Simulation summary

Calculations on trigonal Bi2GaTe3Cl3 (space group P-3) (no spin) with r2SCAN+rVV10 yield an enthalpy of formation of -0.71 eV per atom.